Crystal & Space group & System & Method & Remark & Result \\
\hline
MgB2GeN4 & I-42m & +1.2% uniaxial strain along [100] & GW (G₀W₀@HSE06) & - & calculated band gap 4.8 eV \\
CaMgS$_{2}$O$_{8}$ & R-3, no. 148 & - & PBE0+SOC & - & calculated band gap 9.0 eV \\
BaSrFe$_{2}$O$_{6}$ & Fm-3m, no. 225 & - & GGA-PBEsol & - & volume per atom 11 A^3/atom \\
Ba$_{2}$SrO$_{3}$ & Cmcm, no. 63 & pressurized to 3 GPa & r²SCAN & - & volume per atom 19 A^3/atom \\
Pd$_{3}$Pt$_{5}$ & Amm2, no. 38 & - & PET-OMAD-S (machine-learned potential) & - & Hill shear modulus 48.47 GPa; Hill Young's modulus E$_{H}$ 136.3 GPa; maximum phonon frequency at Γ (simulation cell) 221.6 cm^-1; VRH Poisson's ratio 0.406; polycrystalline P-wave velocity 4.123 km/s; speed of sound (shear waves, polycrystal) 1.637 km/s \\
Y$_{6}$Zn$_{3}$AlGa$_{2}$ & Immm, no. 71 & uniaxial strain ∥ [001]: +3.6% & HISS & - & volume per atom 23 A^3/atom \\
Na$_{4}$AuIBrCl & P2/m, no. 10 & - & r²SCAN & - & volume per atom 27 A^3/atom \\
Hf$_{2}$WSn$_{3}$ & R-3m, no. 166 & - & r²SCAN & - & calculated band gap 0.0 eV \\
Mn$_{2}$InGe & P4/mmm, no. 123 & - & WC & - & density of electronic states g(E) within roughly 0.2 eV on either side of the Fermi level 0.596 states/eV per atom; mean Fermi velocity ⟨v$_{F}$⟩ 3.078 10⁵ m/s; spin polarisation near the Fermi level -19.01 %; largest atomic spin magnetic moment 1.907 μB \\
HfAlC2 & P4/mmm & -2.4% uniaxial strain along [001] & HISS & without LO-TO splitting & highest phonon wavenumber at q = 0 (without LO–TO splitting) 736 cm^-1 \\
Si$_{2}$MoWO$_{10}$ & P-1, no. 2 & - & r²SCAN & doubtful & hole effective mass m$_{h}$* harmonically averaged over directions 3.471 m0 \\
AgCdInSe3 & Cm & - & optB86b-vdW & - & calculated band gap 0.0 eV \\
D022 VAl$_{3}$ & I4/mmm, no. 139 & uniaxial strain ∥ [100]: +1.6% & GGA-PBEsol & - & lowest optical-branch frequency at the BZ center (negative for an imaginary mode) 219.6 cm^-1 \\
InAl$_{3}$BiAs$_{3}$ & Pm, no. 6 & - & PET-MAD-S 1.6 (machine-learned potential) & - & volume per atom 26 A^3/atom \\
AgAuZnGeSe$_{4}$ & I-4, no. 82 & - & r²SCAN & - & density 6.390 g cm⁻³; nearest-neighbor distance averaged over all atoms 2.461 Å; unit-cell edge length a 5.964 Å; cell length c 11.09 Å; mean bond length at the Ag site for 4-fold coordination 2.657 Å; mean bond length at the Au site for 4-fold coordination 2.600 Å \\
ordered CdS$_{0.5}$Te$_{0.5}$ & R-3m, no. 166 & - & r²SCAN & without LO-TO splitting & highest phonon wavenumber at q = 0 (without LO–TO splitting) 240 cm^-1 \\
InPbSb & P6$_{3}$mc, no. 186 & - & WC & - & volume per atom 31 A^3/atom \\
Ru3Pt2Ni & P4/mmm & - & WC & - & density of electronic states g(E) within roughly 0.2 eV on either side of the Fermi level 1.316 states/eV per atom \\
Ga$_{4}$B$_{2}$As$_{3}$Sb$_{3}$ & P3m1, no. 156 & - & r²SCAN & doubtful: differences from other cells or methods may come from unequal k-meshes, smearings or other settings; without LO-TO splitting & highest phonon wavenumber at q = 0 (without LO–TO splitting) 607 cm^-1 \\
RbLaO$_{2}$ & P6$_{3}$/mmc, no. 194 & - & r²SCAN & - & m$_{e}$* 0.79 m0 \\
ZnGeSe$_{2}$ & P3m1, no. 156 & - & HSE & - & calculated min. direct gap 1.898 eV \\
FrRbK$_{2}$OCl$_{2}$ & I4mm, no. 107 & - & HSE & - & volume per atom 34 A^3/atom \\
Nb$_{10}$SnPb & C2/m, no. 12 & - & PET-OMAD-S (machine-learned potential) & without LO-TO splitting & highest phonon wavenumber at q = 0 (without LO–TO splitting) 229 cm^-1 \\
PbCrF$_{6}$ & R-3, no. 148 & - & GGA-PBEsol & - & density of electronic states g(E) within roughly 0.2 eV on either side of the Fermi level 0.866 states/eV per atom; spin polarisation near the Fermi level 100 %; Hill shear modulus 10.21 GPa; Hill Young's modulus E$_{H}$ 23.03 GPa; c$_{11}$ 21.24 GPa; c$_{12}$ -3.44 GPa \\